Simulation summary

According to HSE12s, cobalt at the copper position (Co_{Cu}) (site 1 of 4) in trigonal Mg3ZrCu8 (space group P3m1) (1-in-24 replacement) has a near-Fermi-level density of states (DOS, window half-width ≈ 0.4 eV) of 0.364 states/eV per atom, a spin polarisation of the electronic states near the Fermi level of -0.42 %, a total spin moment per cell of 1.959 Bohr magnetons and a largest atomic spin magnetic moment of 2.020 Bohr magnetons.
According to optB88-vdW, a neutral interstitial hydrogen atom (H_{i}) in triclinic Ba3PdSn3 (space group P-1) (28-atom supercell) has a near-Fermi-level density of states (DOS, window half-width ≈ 0.4 eV) of 0.567 states/eV per atom.
According to PBEsol+U, a neutral interstitial krypton atom (Kr_{i}) in trigonal EuMg2Sb2 (space group P-3m1) (30-atom supercell) has a near-Fermi-level density of states (DOS, window half-width ≈ 0.4 eV) of 0.037 states/eV per atom, a spin polarisation of the electronic states near the Fermi level of 54.99 %, a total spin moment per cell of 42 Bohr magnetons and a largest atomic spin magnetic moment of 6.747 Bohr magnetons.
At the DFT (r2SCAN) level, monoclinic TiAu4 (space group C2/m) shows a near-Fermi-level density of states (DOS, window half-width ≈ 0.4 eV) of 0.681 states/eV per atom.
According to DFT (PBEsol), a neutral bismuth vacancy defect (Vac_{Bi}) (next to 5 Cs, 3 K and 3 Rb) in trigonal ordered Cs1.5Rb0.5KBi (space group P3m1) (32-atom supercell) has a near-Fermi-level density of states (DOS, window half-width ≈ 0.4 eV) of 0.411 states/eV per atom.
According to rVV10, a neutral Te-on-S antisite (site 3 of 7) in Ta2W2S7Te (space group P3m1) (36-atom cell) has a near-Fermi-level density of states (DOS, window half-width ≈ 0.4 eV) of 0.461 states/eV per atom.
At the rev-vdW-DF2 level, monoclinic Nb3WSeTe7 (space group Cm) shows a near-Fermi-level density of states (DOS, window half-width ≈ 0.4 eV) of 0.639 states/eV per atom.
According to DFT (r2SCAN), a neutral zirconium antisite on the indium site (Zr_{In}) in tetragonal Zr2PdCu3In2 (space group P-4m2) (32-atom supercell) has a near-Fermi-level density of states (DOS, window half-width ≈ 0.4 eV) of 0.375 states/eV per atom.